DFT results

Q: What does r²SCAN give for a vacancy of O next to interstitial H in alpha-quartz GeO2 (P3121) (in its lowest form at each charge) (remark: not checked against measurements)?
A: The (+/−) thermodynamic transition level above the valence band edge is 3.72 eV, the d(E$_{T}$ − E$_{V}$)/dp, +1/-1 level is 5 meV/GPa and the linear pressure coefficient of E$_{CBM}$ − ε(+1/-1) is 36 meV/GPa.